| formula | symmetry | method | remark | E − E(P4322 ordering) [meV per atom] |
|---|---|---|---|---|
| ordered Si0.5Ge0.5 | R3m | r²SCAN0 | doubtful: it includes the strain energy of another functional's geometry | 0.668 |